First-principles data

With AM05, we obtain for a neutral Oᵢ center in V₂Nb₄CN₅ in #156 (48-atom host supercell) a D(E) averaged from about 0.4 eV below to about 0.4 eV above EF of 0.352 states/eV per atom. With GFN1-xTB (tight binding), we obtain for Si2CGe in Cmm2 a D(E) averaged from about 0.4 eV below to about 0.4 eV above EF of 0.056 states/eV per atom. Calculations on Sn substituting for Si in V6RhSi in Pm-3 (1 in 4) with optB86b-vdW yield a D(E) averaged from about 0.4 eV below to about 0.4 eV above EF of 1.150 states/eV per atom. Calculations on NbTa₂CN₂ in #156 with r2SCAN yield a D(E) averaged from about 0.4 eV below to about 0.4 eV above EF of 0.405 states/eV per atom. With LDA, we obtain for Pd₂SrAs₂P₂ in #71 a D(E) averaged from about 0.4 eV below to about 0.4 eV above EF of 0.294 states/eV per atom. With PBEsol, we obtain for a Gd_Nb center in IrNb in #123 (1 in every 16 substituted) a D(E) averaged from about 0.4 eV below to about 0.4 eV above EF of 0.810 states/eV per atom, a spin polarisation in the vicinity of the Fermi level of 0.15 %, a net spin magnetization integrated over the cell of 7.106 μB and a largest on-site spin moment of 6.897 μB. With LDA, we obtain for a Cu_Ni center in ZnNi₄U in #216 (1 in every 16 substituted) a D(E) averaged from about 0.4 eV below to about 0.4 eV above EF of 1.353 states/eV per atom. With HSE06, we obtain for a neutral Cuᵢ center in Cu₂BaSi in #59 (32-atom host supercell) a D(E) averaged from about 0.4 eV below to about 0.4 eV above EF of 0.296 states/eV per atom. Calculations on a Zn_Cu center in CuHf₂As₄ in #115 (1 in every 4 substituted) with PBEsol yield a D(E) averaged from about 0.4 eV below to about 0.4 eV above EF of 0.239 states/eV per atom. Calculations on an Ir_Si center in NiSi₂ (nickel disilicide) in #225 (1 in every 16 substituted) with PBEsol yield a D(E) averaged from about 0.4 eV below to about 0.4 eV above EF of 0.326 states/eV per atom. Calculations on a neutral V vacancy in V2W in I4/mmm (27-atom cell) with r2SCAN+D3(BJ)-ATM yield a D(E) averaged from about 0.4 eV below to about 0.4 eV above EF of 1.183 states/eV per atom. Calculations on a neutral Si vacancy (4-fold site) in Zr3Ni2Si4 in C2/m (27-atom cell) with PBEsol yield a D(E) averaged from about 0.4 eV below to about 0.4 eV above EF of 0.491 states/eV per atom. With MS-PBEl, we obtain for Ti₆C₂N in #136 a D(E) averaged from about 0.4 eV below to about 0.4 eV above EF of 0.564 states/eV per atom. With PBEsol, we obtain for Mn substituting for Nb in cubic perovskite BaNbO3 in Pm-3m (25% Mn) a D(E) averaged from about 0.4 eV below to about 0.4 eV above EF of 0.282 states/eV per atom, a spin polarisation in the vicinity of the Fermi level of 4.42 %, a net spin magnetization integrated over the cell of 3.528 μB and a largest on-site spin moment of 3.870 μB. With LDA, we obtain for Co₁₂MoNb₂Ta in #107 a D(E) averaged from about 0.4 eV below to about 0.4 eV above EF of 1.049 states/eV per atom. Calculations on an O_S center (site 4 of 5) in ordered MoReS₂.₅Te₁.₅ in #6 (1 in every 10 substituted) with r2SCAN yield a D(E) averaged from about 0.4 eV below to about 0.4 eV above EF of 0.419 states/eV per atom. Calculations on an O_N center in Y₄N₃ in #221 (1 in every 24 substituted) with r2SCAN-L (remark: doubtful) yield a D(E) averaged from about 0.4 eV below to about 0.4 eV above EF of 0.371 states/eV per atom. With PBEsol, we obtain for Sn₅GaAu₄Pt₂ in #1 (dopants on mutually distant sites) a D(E) averaged from about 0.4 eV below to about 0.4 eV above EF of 0.396 states/eV per atom and a pair association energy (negative favors association) of -0.026 eV. Calculations on InMg₅ in #12 with optB88-vdW (remark: doubtful) yield a D(E) averaged from about 0.4 eV below to about 0.4 eV above EF of 0.360 states/eV per atom. With r2SCAN, we obtain for a neutral V_Zr center in Pd₆ZrSc in #123 (32-atom host supercell) (remark: doubtful) a D(E) averaged from about 0.4 eV below to about 0.4 eV above EF of 0.668 states/eV per atom. With WC, we obtain for Mo₂TaC₂ in #12 a D(E) averaged from about 0.4 eV below to about 0.4 eV above EF of 0.501 states/eV per atom. With mBEEF, we obtain for a neutral V_Sn center in SnNbK₂O₆ in #225 (40-atom host supercell) a D(E) averaged from about 0.4 eV below to about 0.4 eV above EF of 0.329 states/eV per atom. Calculations on Pb substituting for Sn in Ga2SnBi2 in I4/mmm (1 in 5) with HSE06 yield a D(E) averaged from about 0.4 eV below to about 0.4 eV above EF of 0.480 states/eV per atom. With TPSS, we obtain for a neutral Cu_Rh center in AlCuPdRh in #216 (32-atom host supercell) a D(E) averaged from about 0.4 eV below to about 0.4 eV above EF of 0.277 states/eV per atom.